At the MACE-MPA-0 (machine-learned potential) level, a neutral vacant Zr site in ordered Hf<sub>0.5</sub>Zr<sub>0.5</sub>N (space group No. 187) (36-atom cell, μ<sub>i</sub> = μ<sub>i</sub>(pure element)) shows a defect formation enthalpy ΔH<sub>f</sub> of 3.40 eV.